Crystal	Symmetry	Case	Functional	Remark	Result
Co1 Ge2 La1	Cmcm	(131) slab	RPBE	on (131), O next to La, H to Co and La	dissociative adsorption barrier of gas-phase H2O (RPBE) 0.03 eV; ΔE‡(H2O* dissociation, RPBE) 0.53 eV; RPBE energy of the H2O dissociation transition state relative to the gas-phase molecule and clean surface 0.026 eV; RPBE energy of H2O fragments coadsorbed on neighboring sites -0.73 eV
TaIr3Al2	P4/mmm	(001) surface	RPBE	on the second side of (001), with the saddle 0.14 eV below the gas	dissociative adsorption barrier of gas-phase H2O (RPBE) 0.00 eV